DFT results

With r²SCAN+rVV10//rev-vdW-DF2, we obtain for the elementary step cyclo[CCCH$_{2}$CHCCHCH$_{2}$CH]* → cyclo[CCCHCH$_{2}$CHCCHCH]* + H* on the Pt(111) surface (remark: not checked against measurements) a reaction energy E$_{rxn}$, non-interacting separate adsorbates of 0.00 eV. Calculations on a complex of N at the O position and Hf at the Al position in θ-Al$_{2}$O$_{3}$ (charge -1, spin 1/2, on the Al site with 6 O at a mean 1.93 Å and the O site with 4 Al at a mean 1.93 Å, about Cs symmetry, nucleus: Al with 6 O at 1.83 to 2.02 Å, 4.44 Å from the atom with the most spin) with PBEsol on HSE06 geometries (remark: the isotropic part lacks core polarization) yield a ²⁷Al Fermi contact coupling A$_{iso}$ of 53.3 MHz and a ²⁷Al anisotropic hyperfine constant b (A∥ = a + 2b) of 1.60 MHz. With HSE06 ΔSCF on r²SCAN+rVV10 geometries, we obtain for an N atom (in C8H25N4Sn; bonded to H, 2 C and Sn) of reacted Sn(NMe2)4 (turned into C8H25N4Sn (with H from the slab, on Hf and O)) on hydroxyl-covered m-HfO$_{2}$($\bar{1}$11) with terminal OH at 2.3/nm², bridging OH at 2.3/nm² and H$_{2}$O at 2.3/nm² (coverage 0.76 per nm²) (remark: its lab check passed, but had no case like this; other products may be lower) a BE(N 1s) relative to E$_{vac}$ of the surface prior to adsorption (single-line experimental calibration) of 404.93 eV. Calculations on the reaction Co(iPr-amd)2* + H* → Co(iPr-amd)* + HiPr-amd* on Co/Si-terminated CoSi2(110) (HiPr-amd: N,N'-diisopropylacetamidine, iPr-amd: N,N'-diisopropylacetamidinate) with optB88-vdW//rev-vdW-DF2 (remark: the same calculation in rev-vdW-DF2 missed its lab check; the saddle is only one stage's, and another may be higher; the barrier may be far too high, as the path may not begin at the reactant's lowest pose; DFT didn't follow the whole path) yield an activation energy E$_{a}$ (reference: reactants adsorbed separately) of 0.62 eV. Calculations on Ag on Zn's site next to interstitial Li in wurtzite ZnO (space group P63mc) (charge +1, Cs symmetry, local vibrational mode: the highest of 5) with RPBE at r²SCAN's lattice (remark: its lab check passed, but had no case like this) yield a mode frequency (harmonic) of 684 cm^-1. Calculations on dissociation of adsorbed Al(C$_{2}$H$_{5}$)F into adsorbed AlF and C$_{2}$H$_{5}$ on the Al-terminated (110) surface of D0₂₃ ZrAl$_{3}$ with rev-vdW-DF2 yield a breaking Al-C bond distance at the TS of 2.53 Å, a ν$_{imag}$ of the transition state (magnitude, slab frozen) of 65 cm^-1, a net Bader charge of the adsorbate at the transition state of -0.80 e and a zero-point energy correction to the forward activation energy of -0.03 eV. Calculations on P at the N position in wurtzite AlN (net spin 1 μB at charge +3 and 0 μB at charge +2) with HISS (remark: the same atoms are lower as another defect; such barriers missed their lab check, and real ones can be far lower) yield a classical activation energy for hole capture at charge +2, from the CC diagram of 0.02 eV and a Marcus activation energy for hole capture by the defect in charge state +2 of 0.02 eV. Calculations on the aqueous cleavage of the Ge-H bond of GeH(SiH3)2-H (a cluster model of SiGe) by water (helped by H3PO4) (3 further explicit waters, etchant at 1 mol/L, direct path with no adduct) with ωB97M-V/C-PCM//B3LYP-D4 (remark: this method missed its lab check; ωB97M-V's barriers for Ge and SiGe are far above those from measured etch rates) yield a Gibbs free energy barrier at 25 °C (largest rise from the reactants or any preceding minimum) of 152.5 kJ/mol and a common logarithm of the transition-state theory (TST) rate per bond per second in 1 molar etchant at 25 °C of -13.9. Calculations on the ligand transfer F* + Si(CH3)3(NMe2) → NMe2* + SiF(CH3)3, which hands NMe2 to a top Si atom (originally bonded to 3 O and 1 F) on amorphous-phase SiO$_{2}$, θ(F) = 4.1 nm⁻² (1.45 nm² cell) with r²SCAN+rVV10 (remark: one patch of a glass that a learned potential made; the surface is metastable, as it has a lower form) yield an equilibrium length of the newly formed N-Si bond in the optimized product structure of 1.68 Å. Calculations on an O atom (bonded to 3 In; to 4 In without the defect; 3.01 Å from the defect) at an O vacancy (charge +2; the missing O was bonded to 2 In and 2 Zn; nearest metals Zn at 2.4 Å, In at 2.6 Å, Zn at 2.6 Å, In at 2.7 Å and In at 3.3 Å) in a-InGaZnO (In:Ga:Zn = 5:1:3) with LAK on r²SCAN geometries (remark: such values missed their lab check; a learned potential made the glass; includes a lasting rearrangement of the glass) yield a ¹⁷O quadrupolar coupling constant C_Q of 4.56 MHz. Calculations on a complex of O at the N position and Mn at the Ga position in wurtzite GaN (space group P6$_{3}$mc) (in its lowest form at each charge) with HSE06 (remark: the pair may not be bound; not checked against measurements) yield a hydrostatic strain-induced shift in formation energy for charge state q = +2 at ΔV/V = -1.5%, with E$_{F}$ at the valence band maximum of 27 meV, a hydrostatic strain-induced shift in formation energy for charge state q = +2 at ΔV/V = +1.5%, with E$_{F}$ at the valence band maximum of -28 meV, an E$_{form}$(ε$_{biax}$ = -2%) − E$_{form}$(ε$_{biax}$ = 0), (001) plane, q = +2, E$_{F}$ = E$_{V}$ of 243 meV, an E$_{form}$(ε$_{biax}$ = +2%) − E$_{form}$(ε$_{biax}$ = 0), (001) plane, q = +2, E$_{F}$ = E$_{V}$ of 6 meV, a change in defect formation energy at -1% strain under uniaxial stress along [100] for charge state +2, most favorable orientation, Fermi level at the VBM of 79 meV and a change in defect formation energy at +1% strain under uniaxial stress along [100] for charge state +2, most favorable orientation, Fermi level at the VBM of 8 meV. With PBEsol, we obtain for the band of the bend of NH bonded to two Si (mixed with the antisymmetric Si-N stretch of NH bonded to two Si; the higher in wavenumber of 2 such; 2 modes per cell) at the reacting site after the step N-H* + HfCl4 → N-HfCl3* + HCl on β-Si$_{3}$N$_{4}$(0001) with surface densities of 6.0 nm⁻² for NH$_{2}$ and 6.0 nm⁻² for NH (1.5 nm² cell) (remark: such values missed their lab check in r2SCAN+rVV10; the product may have lower forms) a harmonic band position averaged over modes with intensities as weights of 1113 cm^-1. With r2SCAN, we obtain for Sb in the Si dangling-bond site backed by two Si and one O, near the interface between Al$_{2}$O$_{3}$ and Si(001) (0.6 Å into the Si from interface 2, the lower (001) face of Si against Al2O3) (remark: one site in one model; shallow levels aren't counted) a stable charge state throughout the Si band gap of -1 e. With RPBE, we obtain for a Si dangling bond back-bonded to three Si atoms near the HfSiO$_{4}$/Si(001) interface (0.6 Å into the Si from interface 1, the upper (001) face of Si against HfSiO4, total charge 0, reaction: Si-H + H2O → Si-OH + H2) (remark: one path at one site in one model; not checked against measurements) a forward barrier height of 1.85 eV, an E$_{a}$,rev of 1.29 eV and a reaction energy of 0.55 eV. With PBEsol (partly with r²SCAN force constants) + T-matrix and Boltzmann transport, we obtain for Cl at the C position in 4H-CSi (space group P6$_{3}$mc) (4H polytype, hexagonal (h) C site, charge -1, no free-carrier scattering, 1e20 defects/cm³, averaged over directions) (remark: the same calculation in r2SCAN missed its lab check on dopants that give free carriers; the defect's scattering is probably a little low; from a small supercell, whose images affect the defect strongly) a lattice thermal conductivity κ$_{L}$ at 200 K of 336 W m-1 K-1, a lattice thermal conductivity κ$_{L}$ at 400 K of 134 W m-1 K-1 and a lattice thermal conductivity κ$_{L}$ at 600 K of 89.9 W m-1 K-1. Calculations on a single Sn adatom on Cu(100) with r²SCAN+rVV10 yield an energy change for site exchange with a surface atom of 0.369 eV. With DD-r²SCAN, we obtain for Tc at the Zr position in m-O$_{2}$Zr (net spin 1 μB at charge +2 and 2 μB at charge +1) (remark: the host also self-traps holes; such values missed their lab check) a vertical PL energy, valence band hole captured by the defect at q = +1 of 0.43 eV and a vertical absorption energy for exciting a valence band electron to the defect at charge +2 of 2.43 eV. Calculations on an O atom (bonded to 3 In; 2.95 Å from the defect) at interstitial H (charge -1; as H on metal; nearest metals Ga at 1.8 Å, In at 1.9 Å, In at 3.0 Å, In at 3.6 Å and In at 3.7 Å) in amorphous In-Ga-O with In:Ga = 1:1 with r2SCAN (remark: not checked against measurements; a learned potential made the glass; usually not the lowest form at this charge; includes a lasting rearrangement of the glass; without the cell's charged background, about 0.2 eV higher per unit of positive charge; with the core hole its sign may differ) yield an O 1s binding energy shift in the initial-state approximation, relative to the O mean in the pristine film of -0.72 eV and a defect-induced initial-state shift in the O 1s binding energy of the same atom of -0.30 eV. Calculations on CO adsorbed on GaAs(100)-(2×2), ending in As dimers with one H each (coverage 0.78 per nm², intact) with rev-vdW-DF2//r²SCAN+rVV10 (remark: not checked against measurements) yield an electronic adsorption energy ΔE$_{ads}$, exothermic negative of -0.17 eV. Calculations on a single W adatom on 1 ML pseudomorphic Ir/Rh(111) with r²SCAN+rVV10 (remark: not checked against measurements; the program warned about an electronic state; the slab's magnetism may be an artefact; the added element's arrangement is assumed) yield an adatom migration barrier for hopping in the most favorable direction of 0.596 eV. Calculations on one N2 molecule in MgAl$_{2}$O$_{4}$ in the amorphous state (at one cell's bottleneck, in a ring of 3 Al, 2 Mg and 5 O atoms, centred 1.63 Å from the nearest atom of the undisturbed glass, closest contact N to O 2.28 Å) with transition-state theory on r²SCAN+rVV10 (remark: not checked against measurements; a learned potential made the glass; bonds of the glass change; a lower path may be missing; uncertain by an order of magnitude or more; a real film may be far more permeable) yield a log10 of that cell's dilute-gas permeability in mol/(m s Pa) at 25 °C of -97.6, a log10 of that cell's dilute-gas permeability in mol/(m s Pa) at 200 °C of -67.3 and a log10 of that cell's dilute-gas permeability in mol/(m s Pa) at 400 °C of -52.0. With DD-PBE0 + transition-state theory with r²SCAN prefactors, we obtain for interstitial H in amorphous In-Ga-Zn oxide (In:Ga:Zn = 10:1:1) (remark: a learned potential made the glass; the activation energy is too high, to judge by measurements) a standard deviation over samples of the activation energy of the defect's diffusivity at charge +1, 100 to 400 °C of 0.16 eV. Calculations on the reaction N-Ta(NtBu)(NEt2)2* + NH2 → N-Ta(NtBu)(NEt2)(NEtCHMe)* + NH3 (hydrogen abstraction by a radical; following N-H* + Ta(NtBu)(NEt2)3 → N-Ta(NtBu)(NEt2)2* + HNEt2; the grafted Ta is bonded to one N of the surface) on θ-TaN(0001), with a full layer of NH in the places of the next N (0.89 nm² cell) with r²SCAN+rVV10 yield a transition-state interatomic distance of the N–H bond made in the reaction of 1.56 Å, a transition-state interatomic distance of the C–H bond broken in the reaction of 1.19 Å and a lower bound on the imaginary frequency of the transition state of 308 cm^-1. Calculations on the splitting of CH$_{3}$CCHCCH* into CH$_{3}$CCHC* and CH* on the Ni$_{2}$Al$_{3}$(10$\bar{1}$1) surface with aluminum as the outermost layer with rev-vdW-DF2 yield a length of the breaking C-C bond at the TS of 2.30 Å, a ν$_{imag}$ of the transition state (magnitude, slab frozen) of 271 cm^-1, a net Bader charge of the adsorbate at the transition state of -4.02 e and a zero-point energy correction to the forward activation energy of -0.06 eV. With DD-PBE0 on HSE06 geometries, we obtain for a complex of Be at the B position and Al at the B position in hexagonal BN (at the measured lattice, charge +1, spin 1, about C1 symmetry, nucleus: N with 2 B at 1.42 Å and 1 Be at 1.55 Å, 2.54 Å from the atom with the most spin) an isotropic part of the nitrogen-14 hyperfine tensor of 5.47 MHz, a nitrogen-14 anisotropic hyperfine parameter (A∥ − a)/2 of 3.15 MHz, a ¹⁴N NQCC of -1.83 MHz and an atomic spin population (Voronoi partitioning) of 0.128 electrons. Calculations on an H atom (of a hydroxyl; nearest O at 0.987 and 1.76 Å; its O has Zn at 2.00 Å (which has 4 O), Zn at 2.06 Å (4 O), Zn at 2.11 Å (4 O)) at interstitial H (charge +1; as a hydroxyl; nearest metals Zn at 2.4 Å, Zn at 2.4 Å, Zn at 2.7 Å, In at 2.8 Å and Ga at 2.9 Å) in amorphous InGaZnO4 of low density (5.24 g/cm³) with HSE06 on r²SCAN geometries (remark: such values missed their lab check, which had only other elements; a learned potential made the glass; includes a lasting rearrangement of the glass) yield a C_Q (e²qQ/h) of ²H of 0.227 MHz and an EFG tensor asymmetry of 0.08. With HSE06, we obtain for a substitutional Bi dopant in diamond cubic Si (charge 0, spin 1/2, about Td symmetry, nucleus: Si with 4 Si at 2.36 Å, 6.8 Å from the atom with the most spin, mean of 4 alike) (remark: the cell is far too small for this state; the isotropic part lacks core polarization) a smallest-magnitude principal value of the ²⁹Si hyperfine tensor of -6.33 MHz, a ²⁹Si A-tensor principal component of second-largest magnitude of -6.33 MHz and a ²⁹Si principal hyperfine coupling constant of largest magnitude of -6.71 MHz. Calculations on crystalline silicon (Fd-3m) with 3.9×10²⁰ cm⁻³ of indium impurities occupying 0.781% of the lattice sites (periodic array of neutral dopants, at the undoped r2SCAN lattice, no spin-orbit coupling) with HSE06 on r²SCAN geometries (remark: this method missed its lab check) yield a rigid-band m*$_{opt}$ of the dopant-free host at matched hole concentration of 0.350 mₑ and a rigid-band unscreened plasma energy of the pristine host at equal hole density of 1.23 eV. Calculations on a free-standing 0.7 nm thick (110) film of Nb (space group Im$\bar{3}$m) (3 atomic layers, with 6.4 O atoms/nm² adsorbed in an ordered layer on the top face) with RPBE on rescaled r²SCAN geometries (remark: not checked against measurements) yield an adsorption energy per O atom relative to ½ O$_{2}$ (negative = bound, no ZPE) of -4.19 eV. Calculations on an O atom (bonded to 4 Ga at 1.92 to 2.23 Å) in amorphous In-Ga-O with In:Ga = 1:5 (defect-free, quenched sample 5) with r2SCAN (remark: such values missed their lab check; a learned potential made the glass) yield a ¹⁷O quadrupolar coupling constant C_Q of -2.50 MHz and an EFG tensor asymmetry of 0.44. Calculations on N on O's site next to interstitial H in alpha-quartz GeO2 (space group P3121) (charge 0, C1 symmetry, local vibrational mode: the 3rd highest of 3, a bend or wag of H across its bond to N, in a phonon gap) with r2SCAN (remark: its lab check passed, but had no case like this) yield a mode frequency (harmonic) of 684 cm^-1 and a harmonic frequency ω with nitrogen-15 substituted for the defect's nitrogen-14 atom of 677 cm^-1. With r2SCAN, we obtain for a Ga atom (bonded to 4 O; 3.43 Å from the defect) at an O vacancy with one H 4.8 Å away (charge -1; as H on metal; the missing O was bonded to 1 In and 2 Zn; the metals nearest to the vacant site are In at 1.4 Å, Zn at 2.0 Å, Zn at 2.5 Å, Zn at 3.1 Å and Zn at 3.3 Å) in amorphous In-Ga-Zn oxide (In:Ga:Zn = 1:1:2) (remark: not checked against measurements; a learned potential made the glass; metals trap two of the electrons, and in HSE06 such forms are almost never as stable as charge +1; without the cell's charged background, about 0.2 eV higher per unit of positive charge; with the core hole its sign may differ) a Ga 1s binding energy shift in the initial-state approximation, relative to the Ga mean in the pristine film of 0.35 eV and a defect-induced initial-state shift in the Ga 1s binding energy of the same atom of 0.02 eV.